Simulation summary

formula, space group, system, method, result, lab value
B1 H1 O4 Zn2, P2₁, -, r2SCAN, net moment 0.00 μB/atom, -
ScIr3B, Pm-3m, -, "the bands' velocities (r2SCAN, with PBEsol's spin-orbit correction)", "plasma energy in r2SCAN, with any correction for spin-orbit coupling 4.01 eV", -
(111)-oriented B6 Co21 In2 surface, Fm-3m, -, r2SCAN, surface energy 2.07 J/m2, -
Ba2 Bi2 O5, P2₁/c, -, HSE06, calculated least direct gap 3.00 eV; calculated band gap with spin-orbit coupling 2.81 eV, -
Ag1 Al2 Cu1 Te4, I-4, -, r2SCAN+rVV10, density 5.34 g/cm³; energy above competing phases 7 meV/atom; cohesive energy 3.49 eV/atom, -
HgBeSi2N4, I-4, "gap: G0W0, wavelength: 193, period: 100, width: 30, height: 150", "Meep, on r2SCAN with the gap of G₀W₀@r2SCAN", wire-grid extinction ratio at 193 nm 24.4 dB; wire-grid transmittance at 193 nm 33 %, -
YAu8Al4, I4/mmm, (310) surface, r2SCAN, surface energy 1.06 J/m2, -
O14 P5 Sc1, Pnma, -, HSE06, calculated band gap 6.56 eV, -
YGa3B4O12, R32, temperature: 300, "PET-MAD, anharmonic (SCPH), static frequency at 300 K, on a structure that the potential relaxed and DFT didn't", static frequency of the lowest optical mode at Γ at 300 K by SCPH in a learned potential 50 cm⁻¹, -
Ga1 N1, -, -, HSE06, calculated band gap 3.16 eV, band gap 3.3 eV (wurtzite)
As1 S4 Y5, I4/m, -, r2SCAN with the coupling to phonons, "Sommerfeld coefficient γ in r2SCAN, with any correction for spin-orbit coupling 14.73 mJ/(mol K²)", -
N6 Zn1, C2, -, r2SCAN, "electronic permittivity 2.92; lowest optical vibration at Γ 54 cm⁻¹; highest vibration at Γ, with the longitudinal shift 2291 cm⁻¹; mean frequency of the polar vibrations 109 cm⁻¹", -